1. NbRh6Ta in P4/mmm: rSCAN (remark: doubtful: it includes the strain energy of another functional's geometry) mixing enthalpy with respect to Pm-3m TaRh3 and Pm-3m NbRh3 0.735 meV/atom